Calculations on the elementary step CH₃NHCH* + * → CH₃NHC* + H* on Ru(0001) with rev-vdW-DF2 yield a length of the breaking C-H bond in the transition state of 1.46 Å, an abs(ν_imag) at the TS, rigid slab of 708 1/cm, a q_Bader(ads) at the TS of -0.31 e and a ZPE(TS) − ZPE(reactant state) of -0.12 eV.
Calculations on the reaction CCHCHCHCCHO* → CCCHCHCCHO* + H* on Mo(111) with rev-vdW-DF2 yield a length of the breaking C-H bond in the transition state of 1.53 Å, an abs(ν_imag) at the TS, rigid slab of 902 1/cm, a q_Bader(ads) at the TS of -2.60 e and a ZPE(TS) − ZPE(reactant state) of -0.13 eV.